With DFT-r2SCAN, we obtain for Ca2La2InSnGe4 (space group P2/m) a mean distance from La to its 15 nearest neighbours of 3.532 Å and a mean distance from Ca to its 15 nearest neighbours of 3.511 Å.